Computed values

gas-phase reaction Al(CH3)(NH2)Cl + NH3 → Al(NH2)2Cl + CH4 / transition-state theory with Eckart tunneling on CCSD(T)//ωB97X-D3(BJ) (remark: the same calculation in ωB97M-V missed its lab check on rates) / log10 rate constant (cm3 molecule-1 s-1, 100 °C, high-P limit) -18.7 / log10 rate constant (cm3 molecule-1 s-1, 200 °C, high-P limit) -17.6 / log10 rate constant (cm3 molecule-1 s-1, 300 °C, high-P limit) -16.8 / log10 rate constant (cm3 molecule-1 s-1, 400 °C, high-P limit) -16.2